{"compound": "La₂ZnTiO₆", "space_group": "P2₁/c, monoclinic", "method": "DFT-HSE06", "smallest interatomic separation [Å]": 1.947}
{"compound": "Pd₂Au₆Al", "space_group": "C2/m, monoclinic", "method": "DFT-r2SCAN", "smallest interatomic separation [Å]": 2.507}
{"compound": "Sc₆GeS₅", "space_group": "C2/m, monoclinic", "method": "DFT-r2SCAN", "smallest interatomic separation [Å]": 2.625}
{"compound": "Fe₂Co₂Al₇", "space_group": "C2/m, monoclinic", "method": "DFT-r2SCAN", "smallest interatomic separation [Å]": 2.333}
{"compound": "fergusonite GdNbO₄", "method": "DFT-PBEsol", "smallest interatomic separation [Å]": 1.854}
{"compound": "NaGaAs", "space_group": "C2/m, monoclinic", "method": "DFT-HSE06", "smallest interatomic separation [Å]": 2.516}
{"compound": "Hf₂NiSi₂", "space_group": "C2/m, monoclinic", "method": "DFT-r2SCAN", "smallest interatomic separation [Å]": 2.255}
{"compound": "Zr3Ti2TaN6", "space_group": "C2/m", "method": "DFT-r2SCAN", "smallest interatomic separation [Å]": 2.164}
{"compound": "K₃BAs₂", "space_group": "C2/c, monoclinic", "method": "DFT-HSE06", "smallest interatomic separation [Å]": 1.869}
{"compound": "Ga₂Ge₂O₇", "space_group": "C2/m, monoclinic", "method": "DFT-HSE06", "smallest interatomic separation [Å]": 1.703}
{"compound": "Ba₄Ag₂N", "space_group": "P2₁/m, monoclinic", "method": "DFT-r2SCAN", "smallest interatomic separation [Å]": 2.460}
{"compound": "SrSnS₂", "space_group": "P2₁/m, monoclinic", "method": "DFT-HSE06", "smallest interatomic separation [Å]": 2.655}
{"compound": "Fe₂Ir₅Ni₂", "space_group": "C2/m, monoclinic", "method": "DFT-r2SCAN", "remark": "not the ground state", "smallest interatomic separation [Å]": 2.584}
{"compound": "Cs₂TlAs", "space_group": "P2₁/m, monoclinic", "method": "DFT-HSE06", "smallest interatomic separation [Å]": 2.946}
{"compound": "K₂Na₂ThO₄", "space_group": "C2/m, monoclinic", "method": "DFT-HSE06", "smallest interatomic separation [Å]": 2.279}
{"compound": "Zr₂CoGa", "space_group": "P2₁/m, monoclinic", "method": "DFT-r2SCAN", "smallest interatomic separation [Å]": 2.560}
{"compound": "TaW₃Si₈", "space_group": "C2/m, monoclinic", "method": "DFT-r2SCAN", "smallest interatomic separation [Å]": 2.613}
{"compound": "Ru₂Co₂NiSi₁₀", "space_group": "C2/m, monoclinic", "method": "DFT-r2SCAN", "smallest interatomic separation [Å]": 2.245}
{"compound": "NiCo₂Se₄", "space_group": "C2/m, monoclinic", "method": "DFT-PBEsol", "smallest interatomic separation [Å]": 2.319}
{"compound": "In₃GaPAs₃", "space_group": "Cm, monoclinic", "method": "DFT-HSE06", "smallest interatomic separation [Å]": 2.405}
{"compound": "La₃Ag₄Sn₂Ge₂", "space_group": "C2/m, monoclinic", "method": "DFT-r2SCAN", "smallest interatomic separation [Å]": 2.562}
{"compound": "Pd₇Cu₅", "space_group": "C2/m, monoclinic", "method": "DFT-r2SCAN", "smallest interatomic separation [Å]": 2.512}
{"compound": "Ga2Al3N5", "space_group": "C2/m", "method": "DFT-HSE06", "smallest interatomic separation [Å]": 2.003}
{"compound": "Y₃Te₂S₂", "space_group": "C2/m, monoclinic", "method": "DFT-r2SCAN", "smallest interatomic separation [Å]": 2.788}
{"compound": "AgZnGaTe₃", "space_group": "Cm, monoclinic", "method": "DFT-HSE06", "smallest interatomic separation [Å]": 2.584}
{"compound": "Ba₃Pd₂Zn₄", "space_group": "C2/m, monoclinic", "method": "DFT-r2SCAN", "smallest interatomic separation [Å]": 2.580}
{"compound": "TiRuO₃", "space_group": "P2₁/m, monoclinic", "method": "DFT-HSE06", "smallest interatomic separation [Å]": 1.915}
{"compound": "LaSc2Rh9", "space_group": "C2/m", "method": "DFT-PBEsol", "smallest interatomic separation [Å]": 2.553}
{"compound": "W₃Mo₂Ge₂Si₈", "space_group": "C2/m, monoclinic", "method": "DFT-r2SCAN", "smallest interatomic separation [Å]": 2.575}
{"compound": "CsI4", "space_group": "P21/c", "method": "DFT-r2SCAN", "smallest interatomic separation [Å]": 2.808}
{"compound": "MnPd10", "space_group": "C2/m", "method": "DFT-r2SCAN", "smallest interatomic separation [Å]": 2.729}
{"compound": "VIr₈Ni₂", "space_group": "C2/m, monoclinic", "method": "DFT-r2SCAN", "smallest interatomic separation [Å]": 2.622}